According to r²SCAN, the (100) surface of KNd2CuS4 (space group Cmcm) (ending in KNd2CuS4 over KNd2CuS4) has an out-of-plane displacement of outer potassium atoms (positive away from the slab centre) of 0.00 Å, an out-of-plane displacement of outer neodymium atoms (positive away from the slab centre) of -0.23 Å and an out-of-plane displacement of outer copper atoms (positive away from the slab centre) of -0.47 Å.
According to r2SCAN+rVV10, a (110)-oriented ordered InAs₀.₅P₀.₅ surface (space group I4̄2d) (In₂AsP-terminated, with In₂AsP beneath, from the bulk band edges) has an EA of 4.65 eV.
At the r2SCAN+rVV10 level, the (110) surface of Ba4InP4 (space group P42/nmc) (ending in 2 Ba over 2 P) shows an out-of-plane displacement of outer barium atoms (positive away from the slab centre) of -0.05 Å.
According to r2SCAN+rVV10, a (001)-oriented KHgSbS₃ surface (space group C2/c) (K-terminated, with Sb beneath) has a surface energy of 0.19 J/m².
According to r²SCAN, a dilute Hf solute on Sc's site in ScB9N (space group R-3m) has a ΔH_soln (at solute saturation) of 1.40 eV and a ΔV of -0.3 Å³ per solute atom.
At the r2SCAN+U level, a (102̄)-oriented CaWF₅ surface (space group C2/c) (F-terminated, with CaWF₃ beneath) shows a surface energy of 0.59 J/m².
At the r²SCAN level, a (0001)-oriented 1T-lithium titanium disulfide surface (space group P3̄m1) (terminated by a half-occupied layer of Li, with S beneath) shows an out-of-plane displacement of outer lithium atoms (positive away from the slab centre) of -0.43 Å.
At the RPA+ on r2SCAN's orbitals level, oxygen-vacancy-assisted migration of oxygen-site nitrogen in hexagonal lanthanum oxide (-1 charge state) (remark: At the highest saddle the closed shell isn't the lowest electronic state; r2SCAN's gap at that k-point is only 0.43 eV in one structure, and the RPA is unsure at small gaps; this method missed its lab check) shows a migration energy within the (0 0 1) plane of 2.13 eV.
According to r²SCAN, a (101)-oriented surface of Li₂CaGeO₄ (lithium calcium germanate) (space group I4̄2m) (terminated by a half-occupied layer of Ca, with O beneath, from the bulk band edges) has an EA of 0.09 eV.
At the r2SCAN with HSE06 band edges level, Ca on Ag's site in CaAgP (space group P-62m) (in the growth that favours it most) shows a ΔEf(q = +1) with the Fermi energy at the VBM of 0.87 eV and a ΔEf(q = 0) with the Fermi energy at the VBM of 1.02 eV.
According to r2SCAN+rVV10, the (40-1) surface of SnSe5 (space group C2/m) (ending in Se over Se, Sn and Se, from the bulk band edges) has an E_vac − E_VBM of 6.15 eV.
At the DD-RSH-CAM level, the Li_Mg defect in chalcopyrite MgSnSb₂ shows a (0/−) thermodynamic transition level above the valence band edge of 0.02 eV and a (0/−) thermodynamic transition level below the conduction band edge of 1.10 eV.